Computed values

Compound, Symmetry, Functional, Lowest ω_opt(Γ) (< 0 if imaginary) [cm⁻¹]
sodium potassium bismuth fluoride (Na2KBiF6), Fm-3m, DFT (PBEsol), -135.8
Fe7Pd, Cmmm, PET-OMat-S (machine-learned potential), -28.10